First-principles data

Ge3Sn3Si2 [Cm, monoclinic]
functional: GFN1-xTB (tight binding)
shear modulus (Hill average): 25.42 GPa
Young's modulus (Hill average): 67.61 GPa
highest zone-centre vibration of the computed cell: 371.7 cm⁻¹
energy of mixing from Ge3Si5 and Ge3Sn5 in the Cm structure: 51.56 meV/atom

InSb3Te6 [R3m, rhombohedral], tellurium-site chlorine (site 2 of 6), 1 in every 24 substituted
functional: PBE+D3(BJ)
remark: doubtful
density of states within about 0.4 eV of the Fermi level: 0.237 states/eV per atom

Ga4Al4SiGe3O20 [P1, triclinic]
functional: r2SCAN meta-GGA
volume: 11.6 Å³ per atom

Fe9CoPt2 [P2/m]
functional: MACE-MPA-0 (machine-learned potential)
shear modulus (Hill average): 72.77 GPa
Young's modulus (Hill average): 195.4 GPa
Poisson's ratio (Hill average): 0.343